Calculated properties

TaWMo2Si8 in Cmm2, (010) surface, 7.9 Å film
functional: PBEsol
mean nearest-neighbour distance: 2.519 Å
film thickness t from the outermost nuclear positions: 6.439 Å
shortest interatomic distance: 2.482 Å